Simulation summary

crystal, space group, case, theory, remark, result
Sn2Se5, C2/m, -, BEEF-vdW, -, average electron effective mass 0.23 mₑ
Zn2SSe, "P-4m2, #115", -, DFT (r2SCAN), -, cell volume per atom 21.1 Å^3/atom
SrAgZnGa, "Cm, #8", -, vdW-DF2, -, calculated band gap Eg 0.00 eV
BaRhCoP2, "I-4m2, #119", -, hybrid DFT (HSE06), -, lowest zone-centre optic mode frequency (negative when imaginary) 92.94 cm-1
Ca2La4PdPt5, I4/mmm, -, r2SCAN+SOC, doubtful: it includes the strain energy of another functional's geometry, mixing energy relative to CaLa2Pd3 and CaLa2Pt3 in the P4/mmm structure -4.857 meV atom⁻¹
CsYSSe, "R3m, #160", on the lattice of CsScSSe, DD-RSH-CAM, -, calculated band gap Eg 2.94 eV
Al5As3Sb2, Imm2, +2% biaxial strain in the (001) plane, DFT (r2SCAN), -, E(ε) − E(0) 6.383 meV atom⁻¹; average of the two in-plane principal stresses (tension taken as positive) 1.974 GPa
TiTaNb4N6, "P-6m2, #187", -, DFT (LDA), -, cell volume per atom 10.3 Å^3/atom
Hf3In3Al2, P-62m, -, SevenNet-l3i5 (machine-learned potential), doubtful: it relaxed to a cell whose proportions differ from the given one's by over 8%, isotropic shear modulus μ (Hill approximation) 23.87 GPa; Hill-averaged Young's modulus 65.88 GPa; C11 120.1 GPa; C12 64.51 GPa; C13 88.56 GPa; C33 100.2 GPa
Cs3RbSe2, "P-4m2, #115", -, PET-MAD-S 1.6 (machine-learned potential), -, bulk modulus 13 GPa
WTi3N4, "P3m1, #156", -, AM05, doubtful: it includes the strain energy of another functional's geometry, E_f -1.05 eV/atom
ZrAuGa, C2/m, -, SevenNet-0 (machine-learned potential), -, E_f -0.58 eV/atom